Calculated properties

TiHfCN in P4/mmm, ε_[001] = -0.8%, uniaxial
functional: PBEsol
lowest optical phonon at the zone centre (negative if imaginary): 225.7 cm⁻¹

Cu2MnGaTe4 in I-4
functional: PET-OMat-S (machine-learned potential)
volume: 27.9 Å³/atom